First-principles data

In$_{3}$Zn$_{3}$Pt$_{2}$PdZr$_{3}$ (Imm2, no. 44) | r2SCAN+D3(BJ)-ATM (remark: doubtful: it includes the strain energy of another functional's geometry) | excess enthalpy over a mechanical mixture of F-43m ZrPtZnIn and F-43m ZrPdZnIn: -1.521 meV per atom